r²SCAN gives a B–Al defect pair (B(N)–Al(B)) in hexagonal boron nitride (at the measured lattice, charge +2, atom: B with 3 N at 1.53 to 1.67 Å and 1 Al at 2.11 Å, part of the defect) a QTAIM atomic charge of B in the ground state of 1.51 e and a B Bader charge variation ΔQ with respect to the perfect lattice of -0.71 e.
r²SCAN gives cleavage through a sheet of interstitial B in the (111) plane of Rh (rhodium) (space group No. 225) (boron sheet concentration 4.0/nm², equivalent to 1 in every 4 primitive planar cells, neutral supercell, split at an interlayer distance of 2.19 Å and then relaxed, B on the exposed face) (remark: r2SCAN probably overstates the clean faces' magnetism) a net Bader charge of boron of 0.42 e, a closest B-Rh contact of 1.963 Å and a height of boron relative to the outermost substrate atom of 1.12 Å.